First-principles data

Task: estimate the r2SCAN meta-GGA result for an O atom (bonded to 2 In, 1 Ga and 1 Zn; 3.50 Å from the defect) at interstitial H (charge -1; as H on metal; nearest metals In at 1.8 Å, In at 2.1 Å, In at 2.8 Å, Ga at 3.1 Å and In at 3.2 Å) in non-crystalline In–Ga–Zn oxide with [In]:[Ga]:[Zn] = 2:1:1 (remark: not checked against measurements; a learned potential made the glass; usually not the lowest form at this charge; without the cell's charged background, about 0.2 eV higher per unit of positive charge; with the core hole its sign may differ).
Answer: O 1s XPS binding energy shift (initial-state approximation) referenced to the mean of all O sites in the defect-free film 0.10 eV and initial-state O 1s core-level binding energy shift relative to the same atom in the defect-free structure -0.29 eV